r2SCAN meta-GGA gives a substitutional C impurity at the O site (C(O)) in rocksalt MgO (q = +4, C displaced from the lattice site on relaxation, similar to a vacancy–interstitial complex) a C–Mg distance (5th to 7th nearest Mg among the neighbors of C and of its initial site) of 3.60 Å and a k_stretch(C–Mg) for the 5th–7th closest Mg to C among those adjacent to it or to its initial site of 0.4 eV/Å².